r²SCAN predicts that rhombohedral MoLa6O12 (R-3) has a calculated least direct gap of 2.79 eV.
GGA-PBE gives Li2CaAu4 (I4/mmm) a density of 10.47 g/cm³, an energy above competing phases of 11 meV/atom, a cohesive energy of 3.08 eV/atom and a states at Fermi level of 0.28 per eV per atom.
r²SCAN predicts that orthorhombic Rb2GeO3 (Cmc2_1) has a net moment of 0.00 μB/atom.
r2SCAN+rVV10 predicts that tetragonal Tl3NaSe4 (P4/mcc) (remark: without LO-TO splitting) has a top optical phonon of 201 cm-1.
r2SCAN+rVV10, from the optical spectrum predicts that tetragonal Ta4NaO6 (P4/mmm) has a plasma energy of the free electrons of 3.41 eV.
r2SCAN+rVV10 gives orthorhombic AlCs2BS4 (Fddd) a static permittivity of 8.4.
r2SCAN+rVV10, averaged at 300 K gives InGa3Se4 (R3m) a mean hole mass of 0.35 mₑ.
rev-vdW-DF2 gives monoclinic AlNBr4 (C2/m) a volume of 28.3 Å³/atom.
Experimentally, GeS2 (amorphous) has a refractive index of 2.2 (at 589 nm). an independent-particle absorption spectrum (r2SCAN+rVV10, shifted to HSE06's gap) gives orthorhombic GeS2 (germanium disulphide) (Ibam) a birefringence at 589 nm of 0.306, a refractive index at 589 nm of 2.28 and a calculated height of the onset of absorption above the band gap of 0.73 eV.
r2SCAN+rVV10 gives monoclinic BaSb2Se4 (P2_1/c) a static permittivity of 30.2.
a fit to the RPA's screening (on r2SCAN's bands) gives hexagonal ZnCsSb (P6_3/mmc) an inverse range of the screening of 1.09 Å⁻¹.
HSE predicts that rhombohedral CdBrF (R-3m) has a calculated band gap of 3.71 eV.